{"formula": "Zr-Bi compound ZrBi₃", "sg": "P2₁/m", "case": "(001) surface", "xc": "r²SCAN+D4", "work function φ [eV]": 4.08}
{"formula": "Zr₂TaCN₂(001) surface", "sg": "I4/mmm", "xc": "DFT (r2SCAN)", "work function φ [eV]": 2.14}
{"formula": "Ca3ZnO", "sg": "Pm-3m", "case": "(110) surface", "xc": "DFT (PBEsol)", "work function φ [eV]": 2.65}
{"formula": "LaScGe", "sg": "Pnma", "case": "(112) surface", "xc": "DFT (r2SCAN)", "work function φ [eV]": 3.18}
{"formula": "Cs-Pd compound Cs₂Pd₃", "sg": "R3̄m", "case": "(0001) surface", "xc": "DFT (r2SCAN)", "work function φ [eV]": 1.18}
{"formula": "GeTa4Te4", "sg": "Pbam", "case": "(010) surface", "xc": "r²SCAN+rVV10", "work function φ [eV]": 4.81}
{"formula": "Ta-Pt compound TaPt₃", "sg": "Pmmn", "case": "(201) surface", "xc": "DFT (r2SCAN)", "work function φ [eV]": 5.10}
{"formula": "CaPdGe3", "sg": "Pm-3n", "case": "(211) surface", "xc": "DFT (r2SCAN)", "work function φ [eV]": 3.96}
{"formula": "YSc2CdN", "sg": "P4/mmm", "case": "(210) surface", "xc": "DFT (r2SCAN)", "work function φ [eV]": 2.98}
{"formula": "lanthanum nickel nitride La₄NiN₂", "sg": "Cmcm", "case": "(001) surface", "xc": "DFT (r2SCAN)", "work function φ [eV]": 2.94}
{"formula": "tantalum vanadium phosphide Ta₃VP₄", "sg": "P6₃/mmc", "case": "(101̄8) surface", "xc": "DFT (r2SCAN)", "work function φ [eV]": 4.30}
{"formula": "vanadium tungsten germanide VW₄Ge₃", "sg": "I4/mcm", "case": "(211) surface", "xc": "DFT (r2SCAN)", "work function φ [eV]": 4.51}
{"formula": "Sc₄GeS₂(130) surface", "sg": "Cmcm", "xc": "DFT (r2SCAN)", "work function φ [eV]": 3.46}
{"formula": "Mg-Cu-Ga compound MgCuGa₂", "sg": "Cmcm", "case": "(041) surface", "xc": "DFT (r2SCAN)", "work function φ [eV]": 4.03}
{"formula": "titanium tungsten carbide TiW₄C₅", "sg": "P6₃/mmc", "case": "(0001) surface", "xc": "DFT (r2SCAN)", "work function φ [eV]": 3.15}
{"formula": "Mg-Ni-Ga compound Mg₃NiGa₃", "sg": "C2/m", "case": "(113) surface, NM calculation", "xc": "DFT (r2SCAN)", "work function φ [eV]": 4.01}